DFT results

HSE06 gives cerium incorporated on the lead sublattice in Pb₂ZrTiO₆ (R3m, No. 160) (lattice site of multiplicity 3 and Wyckoff letter a, bonded to 9 O, bond lengths averaging 2.77 Å) a d_min(Ce–O), q = +2 of 2.17 Å, a magnitude of the Ce displacement from its lattice site for defect charge +2 of 0.56 Å, a d_min(Ce–O), q = +1 of 2.48 Å, a magnitude of the Ce displacement from its lattice site for defect charge +1 of 0.09 Å, a d_min(Ce–O), q = 0 of 2.37 Å and a magnitude of the Ce displacement from its lattice site for defect charge 0 of 0.11 Å.